First-principles data

According to RPBE, CoCuAl2 (No. 187) has a density of states within about 0.2 eV of the Fermi energy of 0.455 states/eV per atom, a DOS spin polarization near EF of -7.30 % and a maximum site-projected spin moment of 0.817 Bohr magnetons.

According to r²SCAN, PdAuAg6 (P4/mmm) (-2.4% biaxial strain in the (001) plane) has an average volume per atom of 16.7 Å^3/atom.

According to GGA-PBEsol, ScIn4Al3N8 (No. 6) has a theoretical bandgap energy of 1.01 eV.

At the rev-vdW-DF2 level, WReS4 (P-6m2) shows a formation energy from the elements of -0.67 eV/atom.

According to LDA, PbSnO2 (No. 99) (+1% uniaxial deformation along [110]) has an average volume per atom of 18.1 Å^3/atom.

At the r²SCAN level, Ba2ZrTiO6 (No. 123) (-0.8% uniaxial deformation along [110]) shows a lattice parameter along the a axis of 4.108 Å, a c lattice constant of 8.185 Å, a density ρ of 6.129 g/cm3, an avg. NN distance rNN of 2.179 Å, a shortest bond length from O to its first coordination sphere of 1.949 Å and a maximum first-shell O–neighbour separation r_max of 2.144 Å.

According to GGA-PBEsol, a 2D sheet of aurous bromide has a CBM depth below vacuum of 5.58 eV.

At the SevenNet-0+D3(BJ) (machine-learned potential) level, Sc2AsPO8 (No. 119) shows a VRH shear modulus G of 67.28 GPa, an E_Hill of 176.4 GPa, a stiffness matrix element C11 of 253.6 GPa, a stiffness matrix element C12 of 65.10 GPa, a stiffness matrix element C13 of 110.6 GPa and a stiffness matrix element C33 of 352.8 GPa.